Simulation summary

We ran r²SCAN on HSE06 geometries on Fe on Si's site in α-quartz SiO2 in P3221 (charge +1, spin 3/2, about C2 symmetry, nucleus: O with 2 Si at 1.60 to 1.63 Å, 3.5 Å from the atom with the most spin, mean of 2 alike) (remark: in a test radical the isotropic part was over 25% off the all-electron value) and found that its isotropic ¹⁷O hyperfine constant A_iso is -1.26 MHz and its ¹⁷O axial hyperfine parameter b with A∥ = a + 2b is -0.42 MHz. We ran r²SCAN ΔSCF on r²SCAN+rVV10 geometries on a C atom (in C9H9O3Ru; bonded to 2 H, C and Ru, and to Ru of the surface) of the adsorbed product of the step Ru(dmbd)(CO)3 → C9H9O3Ru* + H* (Ru(dmbd)(CO)3 dissociates at a C-H bond of one of the diene's methyls; dmbd = 2,3-dimethylbutadiene) on bare Ru(0001) slab (coverage 0.99 × 10¹⁴ cm⁻²) (remark: its lab check passed, but had no case like this; the product may have lower forms) and found that its C 1s core-level binding energy (CLBE, Fermi-level reference, aligned to one measured peak) is 284.09 eV.